Q: What does r²SCAN give for MgRh$_{3}$In$_{2}$ in Cmmm?
A: The Bader partial charge averaged over Mg sites is 1.60 e, the Bader partial charge averaged over Rh sites is -0.96 e and the Bader partial charge averaged over In sites is 0.63 e.

Task: estimate the r²SCAN result for Y$_{2}$Ga$_{2}$Sn in P4/mbm.
Answer: Bader partial charge averaged over Y sites 1.54 e, Bader partial charge averaged over Ga sites -1.16 e and Bader partial charge averaged over Sn sites -0.77 e

Task: estimate the r²SCAN result for AgPdTeO$_{6}$ in P$\bar{3}$1c.
Answer: Bader partial charge averaged over Ag sites 1.15 e, Bader partial charge averaged over Pd sites 1.53 e, Bader partial charge averaged over Te sites 3.33 e and Bader partial charge averaged over O sites -1.00 e

Q: What does r²SCAN give for Sr$_{2}$MnPt$_{7}$P$_{3}$ in I$\bar{4}$m2?
A: The Bader partial charge averaged over Sr sites is 1.41 e, the Bader partial charge averaged over Mn sites is 1.13 e, the Bader partial charge averaged over Pt sites is -0.50 e and the Bader partial charge averaged over P sites is -0.15 e.

Task: estimate the r²SCAN result for wurtzite LaN in P63mc.
Answer: Bader partial charge averaged over La sites 1.80 e and Bader partial charge averaged over N sites -1.80 e

Task: estimate the r²SCAN result for Sc$_{2}$Co$_{2}$Sn$_{2}$C in C2/m.
Answer: Bader partial charge averaged over Sc sites 1.59 e, Bader partial charge averaged over Co sites -0.20 e, Bader partial charge averaged over Sn sites -0.61 e and Bader partial charge averaged over C sites -1.56 e

Q: What does r²SCAN give for LaPd$_{2}$Zn in Pnma?
A: The Bader partial charge averaged over La sites is 1.50 e, the Bader partial charge averaged over Pd sites is -0.81 e and the Bader partial charge averaged over Zn sites is 0.12 e.

Q: What does r²SCAN give for Sc$_{3}$Sb in Pmmn?
A: The Bader partial charge averaged over Sc sites is 0.73 e and the Bader partial charge averaged over Sb sites is -2.18 e.

Task: estimate the r²SCAN result for MgCrNi$_{6}$ in P4/mmm.
Answer: Bader partial charge averaged over Mg sites 1.58 e, Bader partial charge averaged over Cr sites 0.87 e and Bader partial charge averaged over Ni sites -0.41 e

Task: estimate the r2SCAN+rVV10 result for C$_{20}$H$_{12}$CuN$_{2}$O$_{4}$ in C2/c.
Answer: Bader partial charge averaged over N sites -1.33 e, Bader partial charge averaged over H sites 0.10 e, Bader partial charge averaged over Cu sites 1.16 e, Bader partial charge averaged over C sites 0.26 e and Bader partial charge averaged over O sites -1.23 e

Q: What does r2SCAN+U give for Cs$_{2}$U$_{3}$MoO$_{12}$ in R$\bar{3}$m?
A: The Bader partial charge averaged over Cs sites is 0.92 e, the Bader partial charge averaged over U sites is 3.05 e, the Bader partial charge averaged over Mo sites is 2.50 e and the Bader partial charge averaged over O sites is -1.12 e.

Q: What does r2SCAN+rVV10 give for K3Ca2PaSe6 in C2/m?
A: The Bader partial charge averaged over K sites is 0.80 e, the Bader partial charge averaged over Ca sites is 1.50 e, the Bader partial charge averaged over Pa sites is 2.21 e and the Bader partial charge averaged over Se sites is -1.27 e.

Q: What does r²SCAN give for Cr2PtN in Pmmn?
A: The Bader partial charge averaged over Cr sites is 1.18 e, the Bader partial charge averaged over Pt sites is -0.79 e and the Bader partial charge averaged over N sites is -1.58 e.

Task: estimate the r2SCAN+rVV10 result for Cs$_{4}$CdBi$_{2}$ in R$\bar{3}$m.
Answer: Bader partial charge averaged over Cs sites 0.69 e, Bader partial charge averaged over Cd sites -0.18 e and Bader partial charge averaged over Bi sites -1.29 e

Task: estimate the r2SCAN+rVV10 result for Ho$_{4}$OsBr$_{4}$ in C2/c.
Answer: Bader partial charge averaged over Ho sites 1.53 e, Bader partial charge averaged over Os sites -2.98 e and Bader partial charge averaged over Br sites -0.79 e

Q: What does r²SCAN give for BiNb$_{6}$Te$_{8}$ in P$\bar{3}$?
A: The Bader partial charge averaged over Bi sites is 0.30 e, the Bader partial charge averaged over Nb sites is 0.96 e and the Bader partial charge averaged over Te sites is -0.76 e.